First-principles data

Formula & Space group & System & Theory & Remark & Average volume per atom [Å^3/atom] \\
\hline
Al$_{3}$GaN$_{4}$ & No. 160 & (0001)-plane biaxial strain: +1% & BEEF-vdW & - & 11.2 \\
AsGa$_{2}$Sb$_{5}$Sn$_{2}$Zn$_{2}$ & No. 5 & - & HSEsol+SOC & - & 28.8 \\
FrNa2AsS4 & I-42m & - & DFT (LDA) & - & 27.0 \\
GaK$_{2}$O$_{4}$Sc & No. 10 & - & DFT (r2SCAN) & - & 12.9 \\
As$_{3}$GeMg$_{2}$PPb & No. 1 & - & DFT (r2SCAN) & - & 26.2 \\
Ca$_{4}$I$_{5}$P & No. 12 & - & DFT (LDA) & - & 33.1 \\
Fe$_{2}$MnNi & No. 139 & (001)-plane biaxial strain: -1% & HSE12s & doubtful: it relaxed to a cell whose proportions differ from the given one's by over 8% & 14.4 \\
AuPt$_{3}$ & No. 65 & - & DFT-PBEsol & - & 15.5 \\
PtCu2Al & P4/mmm & - & DFT-PBEsol & - & 12.9 \\
AuAgS4 & P2/c & - & DFT-PBEsol & - & 19.6 \\
Zn2Al3InO8 & R-3m & - & DFT-PBEsol & - & 10.2 \\
Ag$_{2}$B$_{2}$S$_{3}$Se & No. 5 & - & DFT-PBEsol & - & 16.3 \\
TiSn2S3Se3 & P3m1 & - & r2SCAN+D3(BJ) & - & 23.3 \\
Ti2FeB6 & R-3m & - & DFT-PBEsol & - & 8.1 \\
ScAlN2 & R-3m & at 5 GPa & GAM & - & 9.8 \\
Bi2AlGaO6 & Cm, #8 & - & SevenNet-0 (machine-learned potential) & - & 13.1 \\